{"formula": "BaCdBiF (barium cadmium bismuth fluoride)", "sg": "#129", "xc": "SevenNet-l3i5 (machine-learned potential)", "mean atomic volume [Å3/atom]": 27.8}
{"formula": "Sr5B3O9F", "sg": "Cm", "xc": "r2SCAN", "remark": "doubtful", "harmonic average of the effective mass of holes over crystal directions [m0]": 3.212}
{"formula": "C20H8N2S4", "sg": "#4", "case": "at 3 GPa", "xc": "HSE12", "remark": "doubtful", "harmonic average of the effective mass of holes over crystal directions [m0]": 1.406}
{"formula": "CoNi7", "sg": "Fm-3m", "case": "-0.5% biaxial strain in the (001) plane", "xc": "MEAM (force field)", "mean atomic volume [Å3/atom]": 10.9}
{"formula": "Mo3Co3Pt2 intermetallic", "sg": "#25", "xc": "EV93", "magnetic moment per atom [μ_B/atom]": 0.61}
{"formula": "BrClI2N4Zr4", "sg": "#40", "xc": "SOGGA", "remark": "doubtful: it includes the strain energy of another functional's geometry", "formation energy [eV/atom]": -1.70}
{"formula": "Ba4Co intermetallic", "sg": "#221", "xc": "LDA", "remark": "doubtful: it includes the strain energy of another functional's geometry", "formation energy [eV/atom]": 0.28}
{"formula": "RuW3Ni2Ag2Al8", "sg": "Fmmm", "xc": "MACE-MPA-0 (machine-learned potential)", "incompressibility [GPa]": 165}
{"formula": "Pt3Mg intermetallic", "sg": "#139", "xc": "MACE-MPA-0 (machine-learned potential)", "shear modulus (VRH average) [GPa]": 63.79, "Young's modulus E in the Hill approximation [GPa]": 169.1, "stiffness matrix element C11 [GPa]": 216.6, "stiffness matrix element C12 [GPa]": 137.7, "stiffness matrix element C13 [GPa]": 131.6, "stiffness matrix element C33 [GPa]": 218.6}
{"formula": "C9H8INO2S", "sg": "#2", "case": "at 3 GPa", "xc": "r2SCAN+D3(BJ)", "longest H–neighbour distance in the first coordination sphere [Å]": 1.091, "relative change in volume ΔV/V0 [%]": -14.52}
{"formula": "BCCr2Ta", "sg": "#26", "xc": "MACE-MPA-0 (machine-learned potential)", "mean atomic volume [Å3/atom]": 10.0}
{"formula": "Nb6NiAg intermetallic", "sg": "#200", "xc": "r2SCAN", "mass per unit volume [g/cm3]": 8.811, "average nearest-neighbour interatomic distance [Å]": 2.599, "lattice constant a [Å]": 5.148, "mean bond length between the Ag site and its 12 nearest neighbours [Å]": 2.893}